Calculated properties

- F-43m InSb host with tin incorporated at 1.56% of the indium lattice positions (2.3×10²⁰ cm⁻³), ordered doping with neutral centers, lattice parameters constrained to undoped r2SCAN+rVV10 values, excluding spin-orbit coupling: LAK on r2SCAN geometries (remark: not checked against measurements) ΔE$_V$ on doping (host-core aligned) -0.018 eV, spectral weight P$_{Km}$(k) of the valence band edge state 100 %, Sn share of the VB edge 0.2 %, shift of the conduction band minimum on doping, referenced to the host atomic cores -0.067 eV, CBM spectral weight 94 %, percentage contribution of tin to the conduction band minimum (CBM) 2.3 %
- Ca-doped GaAs (F-43m, 6.25% of Ga sites substituted, 1.4×10²¹ cm⁻³), periodic dopants in charge state q = 0, undoped lattice parameters from r2SCAN, w/o SOC: HSE06 on r2SCAN geometries (remark: not checked against measurements) ΔE$_V$ on doping (host-core aligned) 0.080 eV, spectral weight P$_{Km}$(k) of the valence band edge state 90 %, Ca share of the VB edge 3.8 %, shift of the conduction band minimum on doping, referenced to the host atomic cores 0.126 eV, CBM spectral weight 85 %, percentage contribution of calcium to the conduction band minimum (CBM) 0.1 %
- F-43m GaP host with germanium incorporated at 3.12% of the phosphorus lattice positions (7.7×10²⁰ cm⁻³), periodic dopants in charge state q = 0, undoped lattice parameters from r2SCAN, w/o SOC: TASK on r2SCAN geometries (remark: not checked against measurements) ΔE$_V$ on doping (host-core aligned) 0.219 eV, spectral weight P$_{Km}$(k) of the valence band edge state 86 %, Ge share of the VB edge 9.7 %, shift of the conduction band minimum on doping, referenced to the host atomic cores 0.052 eV, CBM spectral weight 99 %, percentage contribution of germanium to the conduction band minimum (CBM) 0.6 %
- Cd-doped Ge (Fd-3m, 6.8×10²⁰ cm⁻³, 1.56 at.% substitutional Cd), periodic charge-neutral doping, pristine r2SCAN lattice constants, SOC not included, using the L-valley conduction band edge: TASK on r2SCAN geometries (remark: not checked against measurements) ΔE$_V$ on doping (host-core aligned) 0.304 eV, spectral weight P$_{Km}$(k) of the valence band edge state 80 %, Cd share of the VB edge 6.3 %, shift of the conduction band minimum on doping, referenced to the host atomic cores 0.082 eV, CBM spectral weight 93 %, percentage contribution of cadmium to the conduction band minimum (CBM) 0.4 %
- S-site-doped 2H-MoS$_2$ (P63/mmc) with an atomic ratio Cl/(S + Cl) of 2.08% (7.7×10²⁰ cm⁻³), bulk layered, fixed cell of the undoped crystal (r2SCAN+rVV10), periodic neutral dopants, mirror-only m site, SOC excluded: LAK on r2SCAN+rVV10 geometries (remark: not checked against measurements; another form is close in energy, and other methods may prefer it) ΔE$_V$ on doping (host-core aligned) -0.018 eV, spectral weight P$_{Km}$(k) of the valence band edge state 98 %, Cl share of the VB edge 0.2 %, valence band edge spin splitting (minority minus majority) 0.023 eV, shift of the conduction band minimum on doping, referenced to the host atomic cores -0.031 eV, CBM spectral weight 82 %
- GaSb (F-43m) with Si on 1.56% of the Sb sites (2.7×10²⁰ cm⁻³), periodic array of neutral dopants, at the undoped r2SCAN+rVV10 lattice, no spin-orbit coupling: TASK on r2SCAN geometries (remark: not checked against measurements) ΔE$_V$ on doping (host-core aligned) 0.026 eV, spectral weight P$_{Km}$(k) of the valence band edge state 99 %, Si share of the VB edge 0.8 %, shift of the conduction band minimum on doping, referenced to the host atomic cores 0.018 eV, CBM spectral weight 99 %, percentage contribution of silicon to the conduction band minimum (CBM) 0.5 %
- F-43m AlAs host with oxygen incorporated at 3.12% of the arsenic lattice positions (6.8×10²⁰ cm⁻³), neutral dopants in a periodic supercell, lattice constants fixed at the undoped r2SCAN values, 3m site symmetry, without SOC: TASK on r2SCAN geometries (remark: not checked against measurements) ΔE$_V$ on doping (host-core aligned) -0.025 eV, spectral weight P$_{Km}$(k) of the valence band edge state 90 %, O share of the VB edge 0.5 %, valence band edge spin splitting (minority minus majority) 0.014 eV, shift of the conduction band minimum on doping, referenced to the host atomic cores 0.060 eV, CBM spectral weight 81 %
- GaN (P63mc) at a doping level of 2.7×10²¹ cm⁻³ (6.25% substitution of N by Cl), periodic dopants in charge state q = 0, undoped lattice parameters from r2SCAN, w/o SOC: r²SCAN (remark: not checked against measurements; the structure may be peculiar to so small a cell; its carriers are neither clearly free nor bound) ΔE$_V$ on doping (host-core aligned) -0.166 eV, spectral weight P$_{Km}$(k) of the valence band edge state 93 %, Cl share of the VB edge 2.2 %
- F-43m CdTe host with bromine incorporated at 3.12% of the tellurium lattice positions (4.5×10²⁰ cm⁻³), ordered doping with neutral centers, lattice parameters constrained to undoped r2SCAN+rVV10 values, excluding spin-orbit coupling: HSE06 on r2SCAN geometries (remark: not checked against measurements) ΔE$_V$ on doping (host-core aligned) -0.066 eV, spectral weight P$_{Km}$(k) of the valence band edge state 96 %, Br share of the VB edge 0.4 %, shift of the conduction band minimum on doping, referenced to the host atomic cores -0.152 eV, CBM spectral weight 96 %, percentage contribution of bromine to the conduction band minimum (CBM) 1.2 %
- diamond:As (Fd-3m host, 3.12% As occupancy of the C sites, 5.5×10²¹ dopants per cm³), periodic dopants in charge state q = 0, undoped lattice parameters from r2SCAN, w/o SOC: LAK on r2SCAN geometries (remark: not checked against measurements) ΔE$_V$ on doping (host-core aligned) 0.012 eV, spectral weight P$_{Km}$(k) of the valence band edge state 95 %, As share of the VB edge 5.0 %, shift of the conduction band minimum on doping, referenced to the host atomic cores -0.371 eV, CBM spectral weight 96 %, percentage contribution of arsenic to the conduction band minimum (CBM) 14 %
- F-43m GaAs host with chlorine incorporated at 3.12% of the arsenic lattice positions (6.9×10²⁰ cm⁻³), neutral dopants in a periodic supercell, undoped r2SCAN lattice parameters, C$_{2v}$ site symmetry, without SOC: r²SCAN (remark: not checked against measurements) ΔE$_V$ on doping (host-core aligned) -0.063 eV, spectral weight P$_{Km}$(k) of the valence band edge state 88 %, Cl share of the VB edge 0.9 %, shift of the conduction band minimum on doping, referenced to the host atomic cores 0.070 eV, CBM spectral weight 77 %, percentage contribution of chlorine to the conduction band minimum (CBM) 0.1 %
- cubic BN (F-43m) with C on 3.12% of the N sites (2.7×10²¹ cm⁻³), periodic array of neutral dopants, at the undoped r2SCAN lattice, site symmetry -43m, no spin-orbit coupling: TASK on r2SCAN geometries (remark: not checked against measurements; another form is close in energy, and other methods may prefer it) ΔE$_V$ on doping (host-core aligned) 0.380 eV, spectral weight P$_{Km}$(k) of the valence band edge state 84 %, C share of the VB edge 11 %, shift of the conduction band minimum on doping, referenced to the host atomic cores 0.117 eV, CBM spectral weight 99 %, percentage contribution of carbon to the conduction band minimum (CBM) 0.9 %
- 2H-MoTe2 (P63/mmc) with S on 1% of the Te sites (2.6×10²⁰ cm⁻³), bulk layered crystal, periodic array of neutral dopants, at the undoped r2SCAN+rVV10 lattice, no spin-orbit coupling: r2SCAN on r2SCAN+rVV10 geometries (remark: not checked against measurements) ΔE$_V$ on doping (host-core aligned) 0.009 eV, spectral weight P$_{Km}$(k) of the valence band edge state 99 %, S share of the VB edge 0.5 %, shift of the conduction band minimum on doping, referenced to the host atomic cores 0.007 eV, CBM spectral weight 99 %, percentage contribution of sulfur to the conduction band minimum (CBM) 0.2 %
- S-doped BAs (F-43m, 3.12% of As sites substituted, 1.1×10²¹ cm⁻³), periodic dopants in charge state q = 0, undoped lattice parameters from r2SCAN, w/o SOC: r²SCAN (remark: not checked against measurements) ΔE$_V$ on doping (host-core aligned) -0.085 eV, spectral weight P$_{Km}$(k) of the valence band edge state 98 %, S share of the VB edge 1.1 %, shift of the conduction band minimum on doping, referenced to the host atomic cores -0.106 eV, CBM spectral weight 96 %, percentage contribution of sulfur to the conduction band minimum (CBM) 5.8 %
- InN (P63mc) at a doping level of 2.0×10²¹ cm⁻³ (6.25% substitution of N by O), periodic dopants in charge state q = 0, undoped lattice parameters from r2SCAN, w/o SOC: TASK on r2SCAN geometries (remark: not checked against measurements) ΔE$_V$ on doping (host-core aligned) -0.076 eV, spectral weight P$_{Km}$(k) of the valence band edge state 88 %, O share of the VB edge 0.5 %, shift of the conduction band minimum on doping, referenced to the host atomic cores -0.296 eV, CBM spectral weight 97 %, percentage contribution of oxygen to the conduction band minimum (CBM) 2.7 %
- rutile GeO$_2$ (P42/mnm) with Ti at 6.25% of the Ge positions and a dopant density of 2.2 × 10²¹ /cm³, periodic dopants in charge state q = 0, undoped lattice parameters from r2SCAN, w/o SOC: HSE06 on r2SCAN geometries (remark: not checked against measurements) ΔE$_V$ on doping (host-core aligned) 0.003 eV, spectral weight P$_{Km}$(k) of the valence band edge state 100 %, Ti share of the VB edge 0.1 %, shift of the conduction band minimum on doping, referenced to the host atomic cores 0.261 eV, CBM spectral weight 65 %, percentage contribution of titanium to the conduction band minimum (CBM) 23 %
- InAs (F-43m) with P on 1.56% of the As sites (2.8×10²⁰ cm⁻³), periodic array of neutral dopants, at the undoped r2SCAN+rVV10 lattice, no spin-orbit coupling: TASK on r2SCAN geometries (remark: not checked against measurements) ΔE$_V$ on doping (host-core aligned) -0.006 eV, spectral weight P$_{Km}$(k) of the valence band edge state 100 %, P share of the VB edge 0.9 %, shift of the conduction band minimum on doping, referenced to the host atomic cores 0.001 eV, CBM spectral weight 100 %, percentage contribution of phosphorus to the conduction band minimum (CBM) 0.8 %
- R3m-phase InGaZnO$_4$ doped on the In site at Pb/(Pb + In) = 11.1 at.% (1.4×10²¹ Pb atoms/cm³), Ga and Zn on separate crystal planes, periodically arranged neutral dopants, cell fixed to the undoped r2SCAN one, spin-orbit interaction omitted: r²SCAN (remark: not checked against measurements; its carriers are neither clearly free nor bound) ΔE$_V$ on doping (host-core aligned) 0.006 eV, spectral weight P$_{Km}$(k) of the valence band edge state 99 %, Pb share of the VB edge 0.0 %, valence band edge spin splitting (minority minus majority) 0.007 eV
- InAs (F-43m) with Al on 1.56% of the In sites (2.8×10²⁰ cm⁻³), periodic array of neutral dopants, at the undoped r2SCAN+rVV10 lattice, no spin-orbit coupling: LAK on r2SCAN geometries (remark: not checked against measurements) ΔE$_V$ on doping (host-core aligned) -0.009 eV, spectral weight P$_{Km}$(k) of the valence band edge state 99 %, Al share of the VB edge 0.1 %, shift of the conduction band minimum on doping, referenced to the host atomic cores 0.003 eV, CBM spectral weight 100 %, percentage contribution of aluminum to the conduction band minimum (CBM) 0.5 %
- In-doped Zn$_2$SnO$_4$ (P$_{4122}$), 6.25% In_Zn, 1.5×10²¹ cm⁻³, ordered array of neutral impurities, 6 nearest-neighbor O, pure host's r2SCAN lattice, local symmetry 2, spin-orbit coupling neglected: r²SCAN (remark: not checked against measurements; another form is close in energy, and other methods may prefer it) ΔE$_V$ on doping (host-core aligned) -0.066 eV, spectral weight P$_{Km}$(k) of the valence band edge state 95 %, In share of the VB edge 0.2 %, shift of the conduction band minimum on doping, referenced to the host atomic cores -0.125 eV, CBM spectral weight 99 %, percentage contribution of indium to the conduction band minimum (CBM) 3.9 %
- Si-doped AlSb (F-43m, 6.25% of Sb sites substituted, 1.1×10²¹ cm⁻³), ordered doping with neutral centers, lattice parameters constrained to undoped r2SCAN+rVV10 values, excluding spin-orbit coupling: HSE06 on r2SCAN geometries (remark: not checked against measurements) ΔE$_V$ on doping (host-core aligned) 0.131 eV, spectral weight P$_{Km}$(k) of the valence band edge state 99 %, Si share of the VB edge 3.6 %, shift of the conduction band minimum on doping, referenced to the host atomic cores 0.062 eV, CBM spectral weight 99 %, percentage contribution of silicon to the conduction band minimum (CBM) 1.4 %
- rutile GeO$_2$ (P42/mnm) with Nb at 6.25% of the Ge positions and a dopant density of 2.2 × 10²¹ /cm³, periodic dopants in charge state q = 0, undoped lattice parameters from r2SCAN, w/o SOC: HSE06 on r2SCAN geometries (remark: not checked against measurements) ΔE$_V$ on doping (host-core aligned) -0.020 eV, spectral weight P$_{Km}$(k) of the valence band edge state 99 %, Nb share of the VB edge 0.1 %, valence band edge spin splitting (minority minus majority) -0.005 eV, shift of the conduction band minimum on doping, referenced to the host atomic cores 0.302 eV, CBM spectral weight 90 %
- AlN (P63mc) at a doping level of 1.3×10²¹ cm⁻³ (2.78% substitution of N by Sb), periodic dopants in charge state q = 0, undoped lattice parameters from r2SCAN, w/o SOC: TASK on r2SCAN geometries (remark: not checked against measurements) ΔE$_V$ on doping (host-core aligned) -0.172 eV, spectral weight P$_{Km}$(k) of the valence band edge state 84 %, Sb share of the VB edge 1.8 %, shift of the conduction band minimum on doping, referenced to the host atomic cores -0.121 eV, CBM spectral weight 82 %, percentage contribution of antimony to the conduction band minimum (CBM) 0.8 %
- Be-doped SiGe (F-43m, 6.25% of Ge sites substituted, 1.5×10²¹ cm⁻³), atomically ordered alloy, neutral dopants on a regular lattice, r2SCAN cell of the dopant-free crystal, SOC off: r²SCAN (remark: not checked against measurements) ΔE$_V$ on doping (host-core aligned) 0.283 eV, spectral weight P$_{Km}$(k) of the valence band edge state 95 %, Be share of the VB edge 5.0 %, shift of the conduction band minimum on doping, referenced to the host atomic cores 0.161 eV, CBM spectral weight 97 %, percentage contribution of beryllium to the conduction band minimum (CBM) 0.6 %